Comparing methods with experiment: density

NiAs-type CoSe. Calculations give 7.32 g/cm³ with r2SCAN meta-GGA and 7.42 g/cm³ with r²SCAN+rVV10. Measurements give 7.7 g/cm³ (freboldite, calculated from X-ray cell), 7.65 g/cm³ (288 to 298 K) and 7.56 g/cm³ (freboldite, X-ray density).

ReCl3 (R-3m). Calculations give 4.77 g/cm³ with r²SCAN+rVV10. Measurements give 4.81 g/cm³ (298 K) and 4.9 g/cm³.

wurtzite InN (P63mc). Calculations give 7.08 g/cm³ with HSEsol, 6.647 g/cm³ with GGA-PBE, 6.93 g/cm³ with r²SCANh, 6.92 g/cm³ with HSE06 hybrid DFT, 6.92 g/cm³ with r²SCAN+rVV10, 6.86 g/cm³ with r2SCAN meta-GGA, 7.118 g/cm³ with DFT-LDA and 6.911 g/cm³ with GGA-PBEsol. In the lab it is 6.88 g/cm³ (wurtzite, 300 K).

ScCuSi (Pnma). Calculations give 4.9 g/cm³ with r²SCAN+rVV10, 4.87 g/cm³ with r2SCAN meta-GGA, 4.84 g/cm³ with derived from the RPA on the volume (on r²SCAN's orbitals) and 4.8 g/cm³ with GGA-PBE. Measurements give 4.81 g/cm³ (TiNiSi type, X-ray density, X-ray diffraction).